When Rh on Hf's site in HfO2 [P42/nmc] is calculated with HSE06 (remark: this charge state isn't settled), the distance from the Rh atom to its nearest neighbour, O (charge +7) is 1.82 Å, the displacement of the Rh atom from the lattice site (charge +7) is 0.17 Å, the distance from the Rh atom to its nearest neighbour, O (charge +6) is 1.85 Å, the displacement of the Rh atom from the lattice site (charge +6) is 0.52 Å, the distance from the Rh atom to its nearest neighbour, O (charge +2) is 1.89 Å and the displacement of the Rh atom from the lattice site (charge +2) is 0.29 Å.